First-principles data

Compound, Case, Method, Remark, Core-level Al 2p3/2 binding-energy shift (relative to the substrate's own line) [eV]
bare α-Al2O3(0001), "surface Al atom (bonded to 3 O, and to Cl of the adsorbate; 0.4 Å above the adsorbate-free surface's top heavy atom; Al-O 1.72 to 1.76 Å, Al-adsorbate Cl 2.20 Å) beside intact adsorbed SnCl4, coverage 0.73 per nm²", PBEsol ΔSCF on r2SCAN+rVV10 geometries, "its lab check passed, but had no case like this; partly dissociated, with a bond stretched by over 18%; at best metastable, as a reacted form is lower", -0.21